Computed values

formula  space group  case  theory  remark  result
zinc-blende SiGe  No. 216  V_Si-B_Si associate, atomically ordered alloy, net magnetization 2 μB/cell (q = -1), 1 μB/cell (q = -2)  HSE06  the spin is unsure; the pair isn't bound at some charges; such barriers missed their lab check, and real ones can be far lower  classical capture barrier from the configuration-coordinate curves (electron capture at charge -1) 0.43 eV; Marcus capture barrier (electron capture at charge -1) 0.01 eV; Marcus capture barrier (hole capture at charge -2) 0.57 eV
ZrHfO4  No. 7  Y_Zr-Y_Zr associate, polar orthorhombic phase, Hf and Zr in alternate (001) planes, charge -1, spin 1/2, about C1 symmetry, nucleus: Hf with 7 O at 2.09 to 2.25 Å, 2.1 Å from the atom with the most spin  DD-PBE0 on HSE06 geometries  this charge is never the stable one; the isotropic part lacks core polarization  isotropic ¹⁷⁷Hf hyperfine coupling a -18.8 MHz; axial ¹⁷⁷Hf hyperfine coupling b (A∥ = a + 2b) -0.63 MHz
surface reaction Ru(CO)4(ads) → Ru(CO)3(ads) + CO(ads) on NH-covered Ru(0001) (7.9 NH per nm²)  -  lateral cell area: 1.02 nm²  harmonic transition-state theory on RPBE//rev-vdW-DF2  the layer rearranges into a higher form than its reference, and a lower one may exist; may be too fast, as any rise to the separated fragments isn't counted  log10 of the reaction probability per collision from the gas (300 °C, if the layer doesn't block it) -0.7
β-Si3N4  No. 176  Si_N-Al_Si associate, N site type: 3 × Si at mean 1.74 Å, spin polarization 1 μB at q = -1 and 0 μB at q = -2  r²SCAN  one charge is never the lowest (negative U); the pair isn't bound at some charges; such barriers missed their lab check, and real ones can be far lower  classical capture barrier from the configuration-coordinate curves (electron capture at charge -1) 0.45 eV; Marcus capture barrier (electron capture at charge -1) 0.32 eV; Marcus capture barrier (hole capture at charge -2) 0.88 eV
V_O–Cl pair near the orthorhombic Hf0.5Zr0.5O2(100)/amorphous Al2O3 heterointerface  -  0.0 angstroms inside the Al2O3 (amorphous) from interface 1  HISS  one site in one model; a lower structure may be missing; not checked against measurements  binding energy (positive if bound) relative to a free Cl atom (charge +2 before and after) 0.07 eV; binding energy (positive if bound) relative to a free Cl atom (Fermi level at the VBM of orthorhombic Hf0.5Zr0.5O2) 1.12 eV; binding energy (positive if bound) relative to a free Cl atom (Fermi level at mid-gap of orthorhombic Hf0.5Zr0.5O2) 1.30 eV
indium gallium oxide (amorphous, 1 In per 2 Ga)  -  In atom (bonded to 6 O; 3.91 Å from the defect) at interstitial H (charge -1; as a hydroxyl; nearest metals Ga at 2.4 Å, Ga at 2.5 Å, Ga at 2.5 Å, In at 2.9 Å and Ga at 3.2 Å)  r²SCAN  not checked against measurements; a learned potential made the glass; metals trap two of the electrons, and in HSE06 such forms are almost never as stable as charge +1; without the cell's charged background, about 0.2 eV higher per unit of positive charge; with the core hole its sign may differ  initial-state In 1s binding-energy shift (relative to its element's mean in the defect-free film) -0.47 eV; initial-state In 1s binding-energy shift (relative to the same atom without the defect) -0.15 eV
amorphous Al2O3 film with Mo(110) top and bottom electrodes and 6.2 × 10¹⁴ cm⁻² of extra oxygen  -  Mo atom (bonded to 1 Si at 2.50 Å and 12 Mo at 2.68 to 3.14 Å; bonded to the added Si; 2.3 Å into the electrode from the electrode's outer plane) at Si on Mo's site (0.3 Å into the electrode from the electrode's outer plane) in a stack  LAK ΔSCF on r²SCAN geometries  atoms' shifts narrowly missed their lab check; one small model of the interface; the stack has a lower, rebuilt form  core-level Mo 3d5/2 binding energy (from the Fermi level, calibrated to one measured line) 228.00 eV; core-level Mo 3d binding-energy shift (relative to the mean line inside the electrode without the defect) -0.12 eV
o-Hf0.5Zr0.5O2(100) on a-SiO2  -  O atom (bonded to 1 Si at 1.58 Å and 1 Hf at 2.07 Å with an angle of 97°; 4.7 Å from the defect's centre; 0.5 Å into the amorphous SiO2 from the interface) at an O vacancy (charge 0; 3.0 Å into the orthorhombic Hf0.5Zr0.5O2 from the interface) in a stack  r²SCAN ΔSCF on HSE06 geometries  atoms' shifts narrowly missed their lab check; one small model of the interface; the alloy is an ordered stand-in; includes this model's interface dipole  core-level O 1s binding-energy shift (relative to the mean line inside the orthorhombic Hf0.5Zr0.5O2 without the defect) -0.13 eV
adsorbed SiH4 reacting with adsorbed Br to give adsorbed SiH3 plus adsorbed HBr on the Si-terminated (110) surface of Mo3Si precovered with 7.4 Br per nm²  -  lateral cell area: 1.35 nm²  r²SCAN+rVV10//rev-vdW-DF2  not checked against measurements; the layer rearranges into a higher form than its reference, and a lower one may exist; an adsorbed state may be short-lived  reaction energy (each species adsorbed separately) 0.42 eV
Sc(Me-amd)3 adsorbed on Al/Sc-terminated Al3Sc(111) precovered with 2.0 Me-amd per nm²  -  2.03 nm² cell, Me-amd: N,N'-dimethylacetamidinate  rev-vdW-DF2  -  longest Sc-N bond length within the adsorbate 2.22 Å; longest C-N bond length within the adsorbate 1.45 Å; longest Sc-C bond length within the adsorbate 2.63 Å; C-C bond length within the adsorbate 1.51 Å
LaAlO3 glass  -  reaction La-O + CH3OH → La-OCH3 + H-O of one molecule with one La-O bond, at one 2.33 Å bond picked as typical, with the attacked La bonded to 7 O, and the leaving O to 1 Al and 2 La at angles of 98° and 131° to the bond, before the molecule comes  r²SCAN+rVV10  a learned potential made the glass  Bader charge of the attacked La 2.15 e; Bader charge of the leaving O -1.52 e
reaction SiN(CH3)2* → N(CH3)2* + Si* on Mo/Si-terminated tetragonal MoSi2(110)  -  -  rev-vdW-DF2  -  N-Si distance in the transition state (breaking bond) 2.75 Å; magnitude of the transition state's imaginary frequency (rigid slab) 80 cm-1; net Bader charge on the adsorbate in the transition state -0.15 e; zero-point correction to the forward barrier -0.06 eV
θ-Al2O3  C2/m  N on O's site, on the O site with 4 Al neighbours at a mean 1.93 Å, net spin 1 μB at charge 0 and 0 μB at charge -1, in a metastable form at charge 0  r²SCAN  -  mass-weighted displacement ΔQ between the charge states (0/-1) 1.71 amu^½ Å; largest displacement of an atom between the charge states (0/-1) 0.16 Å
bond scission of adsorbed SiHF3 that gives SiHF2* and F* on platinum (111)  -  -  r²SCAN+rVV10//rev-vdW-DF2  not checked against measurements  reaction energy (each species adsorbed separately) 0.97 eV
rock-salt MgO  -  point defect S_O, charge +3, spin 1/2, about C1 symmetry, nucleus: Mg with 5 O at 1.91 to 2.17 Å and 1 S at 2.35 Å, 2.35 Å from the atom with the most spin  HSE06  this charge is never the stable one; the isotropic part lacks core polarization  isotropic ²⁵Mg hyperfine coupling a 2.92 MHz; axial ²⁵Mg hyperfine coupling b (A∥ = a + 2b) -0.49 MHz
amino-functionalized (001) facet of monoclinic-phase HfO2, carrying 3.8 NH2 bridges and 3.8 OH bridges per nm²  -  surface Hf atom (bonded to 5 O and N, and to Cl of the adsorbate; 1.2 Å below the adsorbate-free surface's top heavy atom) beside reacted Cl2 (split into Cl (on Hf) and Cl (on N)), adsorbate coverage of 0.95 per nm²  r²SCAN ΔSCF on r²SCAN+rVV10 geometries  its lab check passed, but had no case like this; the surface is metastable, as it has a lower form; other products may be lower; less sure for a transition metal in a compound  core-level Hf 4f7/2 binding-energy shift (relative to the substrate's own line) 0.16 eV; initial-state part of the Hf 4f7/2 shift (relative to the substrate's own line) 0.11 eV; final-state (screening) part of the Hf 4f7/2 shift (relative to the substrate's own line) 0.05 eV